HfCo2Si2 (I4/mmm) by PBEsol + SOC → TCR at room temperature 0.39 % per K, electrical resistivity at 77 K 1.8 μΩ cm, 8 nm wire resistivity at room temperature along the best of three axes 16 μΩ cm, electronic mean free path λ at room temperature weighted by contribution to the current 10 nm, transport relaxation time τ_tr (Drude model, 300 K) 19 fs, κ_el at room temperature from the Wiedemann–Franz relation 56 W/m-K
LaNi2Si2 (I4/mmm) by r2SCAN → TCR at room temperature 0.36 % per K, electrical resistivity at 77 K 4.4 μΩ cm, 8 nm wire resistivity at room temperature along the best of three axes 27 μΩ cm, electronic mean free path λ at room temperature weighted by contribution to the current 5.2 nm, transport relaxation time τ_tr (Drude model, 300 K) 8.5 fs, κ_el at room temperature from the Wiedemann–Franz relation 28 W/m-K
fcc Ir by PBEsol + SOC → TCR at room temperature 0.36 % per K, electrical resistivity at 77 K 0.73 μΩ cm, 8 nm wire resistivity at room temperature along the best of three axes 11 μΩ cm, electronic mean free path λ at room temperature weighted by contribution to the current 8.2 nm, transport relaxation time τ_tr (Drude model, 300 K) 9.6 fs, κ_el at room temperature from the Wiedemann–Franz relation 150 W/m-K
BaIrAl2 (#63) by r2SCAN → TCR at room temperature 0.37 % per K, electrical resistivity at 77 K 5.0 μΩ cm, 8 nm wire resistivity at room temperature along the best of three axes 33 μΩ cm, electronic mean free path λ at room temperature weighted by contribution to the current 8.1 nm, transport relaxation time τ_tr (Drude model, 300 K) 12 fs, κ_el at room temperature from the Wiedemann–Franz relation 25 W/m-K
Pt2In3 (#164) by r2SCAN → TCR at room temperature 0.34 % per K, electrical resistivity at 77 K 1.9 μΩ cm, 8 nm wire resistivity at room temperature along the best of three axes 24 μΩ cm, electronic mean free path λ at room temperature weighted by contribution to the current 21 nm, transport relaxation time τ_tr (Drude model, 300 K) 18 fs, κ_el at room temperature from the Wiedemann–Franz relation 80 W/m-K
HfAu3 (Pmmn) by r2SCAN → TCR at room temperature 0.34 % per K, electrical resistivity at 77 K 4.5 μΩ cm, 8 nm wire resistivity at room temperature along the best of three axes 24 μΩ cm, electronic mean free path λ at room temperature weighted by contribution to the current 7.2 nm, transport relaxation time τ_tr (Drude model, 300 K) 10 fs, κ_el at room temperature from the Wiedemann–Franz relation 35 W/m-K
Ca2PtGe3 (#191) by r2SCAN → TCR at room temperature 0.36 % per K, electrical resistivity at 77 K 6.0 μΩ cm, 8 nm wire resistivity at room temperature along the best of three axes 43 μΩ cm, electronic mean free path λ at room temperature weighted by contribution to the current 10 nm, transport relaxation time τ_tr (Drude model, 300 K) 13 fs, κ_el at room temperature from the Wiedemann–Franz relation 22 W/m-K
Ba3Pd2Zn2 (Immm) by r2SCAN → TCR at room temperature 0.34 % per K, electrical resistivity at 77 K 13 μΩ cm, 8 nm wire resistivity at room temperature along the best of three axes 64 μΩ cm, electronic mean free path λ at room temperature weighted by contribution to the current 4.7 nm, transport relaxation time τ_tr (Drude model, 300 K) 9.1 fs, κ_el at room temperature from the Wiedemann–Franz relation 13 W/m-K
MoNi4 (I4/m) by r2SCAN → TCR at room temperature 0.38 % per K, electrical resistivity at 77 K 3.8 μΩ cm, 8 nm wire resistivity at room temperature along the best of three axes 37 μΩ cm, electronic mean free path λ at room temperature weighted by contribution to the current 3.8 nm, transport relaxation time τ_tr (Drude model, 300 K) 14 fs, κ_el at room temperature from the Wiedemann–Franz relation 22 W/m-K
Ti2GaC MAX phase (P63/mmc) by r2SCAN → TCR at room temperature 0.42 % per K, electrical resistivity at 77 K 1.6 μΩ cm, 8 nm wire resistivity at room temperature along the best of three axes 19 μΩ cm, electronic mean free path λ at room temperature weighted by contribution to the current 12 nm, transport relaxation time τ_tr (Drude model, 300 K) 22 fs, κ_el at room temperature from the Wiedemann–Franz relation 50 W/m-K
Hf2In5 (#127) by r2SCAN → TCR at room temperature 0.35 % per K, electrical resistivity at 77 K 5.8 μΩ cm, 8 nm wire resistivity at room temperature along the best of three axes 22 μΩ cm, electronic mean free path λ at room temperature weighted by contribution to the current 7.4 nm, transport relaxation time τ_tr (Drude model, 300 K) 14 fs, κ_el at room temperature from the Wiedemann–Franz relation 24 W/m-K
Sr2PdAuAs2 (P-6m2) by r2SCAN → TCR at room temperature 0.35 % per K, electrical resistivity at 77 K 3.5 μΩ cm, 8 nm wire resistivity at room temperature along the best of three axes 25 μΩ cm, electronic mean free path λ at room temperature weighted by contribution to the current 18 nm, transport relaxation time τ_tr (Drude model, 300 K) 20 fs, κ_el at room temperature from the Wiedemann–Franz relation 38 W/m-K
CuGeAsTe (#160) by PBEsol + SOC → TCR at room temperature 0.35 % per K, electrical resistivity at 77 K 9.7 μΩ cm, 8 nm wire resistivity at room temperature along the best of three axes 85 μΩ cm, electronic mean free path λ at room temperature weighted by contribution to the current 7.1 nm, transport relaxation time τ_tr (Drude model, 300 K) 13 fs, κ_el at room temperature from the Wiedemann–Franz relation 14 W/m-K
FeCoAl12 (Amm2) by r2SCAN → TCR at room temperature 0.39 % per K, electrical resistivity at 77 K 4.4 μΩ cm, 8 nm wire resistivity at room temperature along the best of three axes 42 μΩ cm, electronic mean free path λ at room temperature weighted by contribution to the current 6.3 nm, transport relaxation time τ_tr (Drude model, 300 K) 11 fs, κ_el at room temperature from the Wiedemann–Franz relation 21 W/m-K
TmNiGa (#62) by r2SCAN → TCR at room temperature 0.35 % per K, electrical resistivity at 77 K 8.0 μΩ cm, 8 nm wire resistivity at room temperature along the best of three axes 43 μΩ cm, electronic mean free path λ at room temperature weighted by contribution to the current 4.2 nm, transport relaxation time τ_tr (Drude model, 300 K) 8.6 fs, κ_el at room temperature from the Wiedemann–Franz relation 18 W/m-K
Ni2HfSb (#194) by PBEsol + SOC → TCR at room temperature 0.36 % per K, electrical resistivity at 77 K 8.3 μΩ cm, 8 nm wire resistivity at room temperature along the best of three axes 51 μΩ cm, electronic mean free path λ at room temperature weighted by contribution to the current 4.5 nm, transport relaxation time τ_tr (Drude model, 300 K) 9.8 fs, κ_el at room temperature from the Wiedemann–Franz relation 15 W/m-K
HfCuGe2 (P4/nmm) by r2SCAN → TCR at room temperature 0.36 % per K, electrical resistivity at 77 K 3.3 μΩ cm, 8 nm wire resistivity at room temperature along the best of three axes 33 μΩ cm, electronic mean free path λ at room temperature weighted by contribution to the current 7.1 nm, transport relaxation time τ_tr (Drude model, 300 K) 9.5 fs, κ_el at room temperature from the Wiedemann–Franz relation 34 W/m-K
Ru4RhAl5 (#123) by r2SCAN → TCR at room temperature 0.38 % per K, electrical resistivity at 77 K 1.2 μΩ cm, 8 nm wire resistivity at room temperature along the best of three axes 13 μΩ cm, electronic mean free path λ at room temperature weighted by contribution to the current 9.6 nm, transport relaxation time τ_tr (Drude model, 300 K) 12 fs, κ_el at room temperature from the Wiedemann–Franz relation 81 W/m-K
Ca4PtGa3 (#25) by PBEsol + SOC → TCR at room temperature 0.35 % per K, electrical resistivity at 77 K 9.8 μΩ cm, 8 nm wire resistivity at room temperature along the best of three axes 45 μΩ cm, electronic mean free path λ at room temperature weighted by contribution to the current 4.6 nm, transport relaxation time τ_tr (Drude model, 300 K) 8.9 fs, κ_el at room temperature from the Wiedemann–Franz relation 15 W/m-K
Ca5Cu2Ga (I4/mcm) by r2SCAN → TCR at room temperature 0.35 % per K, electrical resistivity at 77 K 12 μΩ cm, 8 nm wire resistivity at room temperature along the best of three axes 88 μΩ cm, electronic mean free path λ at room temperature weighted by contribution to the current 5.6 nm, transport relaxation time τ_tr (Drude model, 300 K) 14 fs, κ_el at room temperature from the Wiedemann–Franz relation 13 W/m-K
CaYS2 (#166) by r2SCAN → TCR at room temperature 0.37 % per K, electrical resistivity at 77 K 3.1 μΩ cm, 8 nm wire resistivity at room temperature along the best of three axes 39 μΩ cm, electronic mean free path λ at room temperature weighted by contribution to the current 7.9 nm, transport relaxation time τ_tr (Drude model, 300 K) 10 fs, κ_el at room temperature from the Wiedemann–Franz relation 33 W/m-K
Cu7Ag (P4/mmm) by r2SCAN → TCR at room temperature 0.36 % per K, electrical resistivity at 77 K 0.34 μΩ cm, 8 nm wire resistivity at room temperature along the best of three axes 11 μΩ cm, electronic mean free path λ at room temperature weighted by contribution to the current 35 nm, transport relaxation time τ_tr (Drude model, 300 K) 30 fs, κ_el at room temperature from the Wiedemann–Franz relation 340 W/m-K
LaIrAs (I41md) by PBEsol + SOC → TCR at room temperature 0.34 % per K, electrical resistivity at 77 K 28 μΩ cm, 8 nm wire resistivity at room temperature along the best of three axes 150 μΩ cm, electronic mean free path λ at room temperature weighted by contribution to the current 1.8 nm, transport relaxation time τ_tr (Drude model, 300 K) 4.5 fs, κ_el at room temperature from the Wiedemann–Franz relation 5.6 W/m-K
L12 ScGa3 (#221) by r2SCAN → TCR at room temperature 0.36 % per K, electrical resistivity at 77 K 1.9 μΩ cm, 8 nm wire resistivity at room temperature along the best of three axes 25 μΩ cm, electronic mean free path λ at room temperature weighted by contribution to the current 8.2 nm, transport relaxation time τ_tr (Drude model, 300 K) 7.6 fs, κ_el at room temperature from the Wiedemann–Franz relation 58 W/m-K
V2P (#62) by r2SCAN → TCR at room temperature 0.39 % per K, electrical resistivity at 77 K 4.9 μΩ cm, 8 nm wire resistivity at room temperature along the best of three axes 51 μΩ cm, electronic mean free path λ at room temperature weighted by contribution to the current 2.8 nm, transport relaxation time τ_tr (Drude model, 300 K) 7.7 fs, κ_el at room temperature from the Wiedemann–Franz relation 15 W/m-K
SrPtIn2 (#63) by r2SCAN → TCR at room temperature 0.34 % per K, electrical resistivity at 77 K 4.5 μΩ cm, 8 nm wire resistivity at room temperature along the best of three axes 31 μΩ cm, electronic mean free path λ at room temperature weighted by contribution to the current 9.5 nm, transport relaxation time τ_tr (Drude model, 300 K) 12 fs, κ_el at room temperature from the Wiedemann–Franz relation 34 W/m-K
hexagonal close-packed Zn by r2SCAN → TCR at room temperature 0.35 % per K, electrical resistivity at 77 K 1.3 μΩ cm, 8 nm wire resistivity at room temperature along the best of three axes 14 μΩ cm, electronic mean free path λ at room temperature weighted by contribution to the current 17 nm, transport relaxation time τ_tr (Drude model, 300 K) 9.0 fs, κ_el at room temperature from the Wiedemann–Franz relation 120 W/m-K
half-Heusler MgNiBi (#216) by r2SCAN → TCR at room temperature 0.36 % per K, electrical resistivity at 77 K 1.7 μΩ cm, 8 nm wire resistivity at room temperature along the best of three axes 23 μΩ cm, electronic mean free path λ at room temperature weighted by contribution to the current 12 nm, transport relaxation time τ_tr (Drude model, 300 K) 15 fs, κ_el at room temperature from the Wiedemann–Franz relation 74 W/m-K
AlB2-type YB2 (P6/mmm) by r2SCAN → TCR at room temperature 0.48 % per K, electrical resistivity at 77 K 1.0 μΩ cm, 8 nm wire resistivity at room temperature along the best of three axes 27 μΩ cm, electronic mean free path λ at room temperature weighted by contribution to the current 9.7 nm, transport relaxation time τ_tr (Drude model, 300 K) 12 fs, κ_el at room temperature from the Wiedemann–Franz relation 50 W/m-K
Y3RhZn2 (#65) by r2SCAN → TCR at room temperature 0.35 % per K, electrical resistivity at 77 K 7.9 μΩ cm, 8 nm wire resistivity at room temperature along the best of three axes 58 μΩ cm, electronic mean free path λ at room temperature weighted by contribution to the current 4.9 nm, transport relaxation time τ_tr (Drude model, 300 K) 10 fs, κ_el at room temperature from the Wiedemann–Franz relation 18 W/m-K
SmAu2Si2 (#139) by r2SCAN → TCR at room temperature 0.36 % per K, electrical resistivity at 77 K 2.9 μΩ cm, 8 nm wire resistivity at room temperature along the best of three axes 32 μΩ cm, electronic mean free path λ at room temperature weighted by contribution to the current 11 nm, transport relaxation time τ_tr (Drude model, 300 K) 11 fs, κ_el at room temperature from the Wiedemann–Franz relation 46 W/m-K
Nb10Ge7 (P-31m) by r2SCAN → TCR at room temperature 0.36 % per K, electrical resistivity at 77 K 13 μΩ cm, 8 nm wire resistivity at room temperature along the best of three axes 100 μΩ cm, electronic mean free path λ at room temperature weighted by contribution to the current 2.9 nm, transport relaxation time τ_tr (Drude model, 300 K) 7.6 fs, κ_el at room temperature from the Wiedemann–Franz relation 8.6 W/m-K